{"formula": "SrTiCu", "sg": "#63", "xc": "r2SCAN", "formation energy [eV per atom]": 0.05}
{"formula": "Na2Li2Mn2P2S", "sg": "I4mm", "xc": "r2SCAN", "formation energy [eV per atom]": -0.96}
{"formula": "MgIn2SiN4", "sg": "#82", "xc": "r2SCAN", "formation energy [eV per atom]": -0.68}
{"formula": "SnMoN2", "sg": "#31", "xc": "r²SCAN+rVV10", "formation energy [eV per atom]": -0.27}
{"formula": "Cs4NaPbNS3", "sg": "#1", "xc": "r2SCAN", "formation energy [eV per atom]": -0.98}
{"formula": "NiTi2Te5", "sg": "#12", "xc": "r²SCAN+rVV10", "formation energy [eV per atom]": -0.61}
{"formula": "YCoCdZn3", "sg": "#160", "xc": "r2SCAN", "formation energy [eV per atom]": -0.21}
{"formula": "K2NiP", "sg": "#187", "xc": "r2SCAN", "formation energy [eV per atom]": -0.36}